Calculated properties

PdTeI (No. 131) by r²SCAN -> length of lattice vector a 7.991 Å, c-axis length 5.684 Å
tin mercury sulfide Sn$_2$HgS$_3$ (No. 139), (110)-oriented surface, 11.5 Å film by r2SCAN+SOC -> electron affinity (EA) 3.9 eV
MgTiIrAl (F-43m), (110) surface, 4.4 Å film by HSE06 -> calculated minimum direct energy gap 0.543 eV
Cr-Rh compound CrRh$_3$ (No. 187), (11$\bar{2}$0)-oriented surface, 8.0 Å film by MACE-MPA-0 (machine-learned potential) -> surface formation energy 2.5 J m⁻²
Rh-Co-Ru-Ni compound RhCoRu$_2$Ni$_2$ (No. 8) by SOGGA -> net spin moment 0.4 μ_B/atom
magnesium lead tin sulfide MgPb$_2$Sn$_2$S$_5$ (No. 160) by r²SCAN (remark: doubtful: the gap is so narrow that the bands may be crossed or inverted) -> calculated bandgap 0.1 eV
Sc4PdZnGa2, (11-20) film, slab thickness ca. 9 Å, Miller indices {110} in the underlying cubic lattice, Al substitution at the outermost Ga positions by r²SCAN -> work function φ 3.6 eV
yttrium scandium sulfide YSc$_5$S$_6$ (No. 12), neutral Y on the Sc site (site 2 of 3), 36-atom cell, from the pure elements by r2SCAN+rVV10 -> defect formation energy -0.2 eV
Ti2In3 (P4/m), (110) surface, 9.5 Å film by HSE06 -> work function φ 4.2 eV
TaMnGa2 (P4/mmm), neutral Ga vacancy, 32-atom cell by GGA-PBEsol -> density of states within about 0.4 eV of the Fermi energy 0.571 states/eV per atom, spin polarization near the Fermi level -3.25 %, max. atomic spin moment m$_s$ 2.892 Bohr magnetons
HfZr$_3$S$_4$Se$_4$ (No. 1), neutral Se vacancy defect (site 4 of 4), 24-atom cell, from the pure elements by rVV10 (remark: doubtful: it relaxed to a cell whose proportions differ from the given one's by over 8%) -> defect formation energy 3.3 eV
CdHg$_4$S$_2$Se$_3$(100) surface (No. 44), 8.5 Å film by GGA-PBEsol -> surface formation energy 0.2 J m⁻²